bismuth gallium selenide (Bi$_{4}$Ga$_{2}$Se$_{9}$) (#12) by r2SCAN+rVV10 => ΔH$_{f}$ -0.49 eV atom⁻¹